DFT results

monoclinic hafnium oxide, substitutional sulfur on the oxygen site complexed with substitutional tungsten on the hafnium site, spin-1 defect with charge 0, at the oxygen site surrounded by 3 hafnium atoms at an average of 2.08 Å, symmetry close to C1
functional: PBEsol on HSE06 geometries
net spin on all the Hf atoms: 0.14 electrons
net spin on all the O atoms: 0.46 electrons
net spin on all the S atoms: 0.08 electrons
net spin on all the W atoms: 1.33 electrons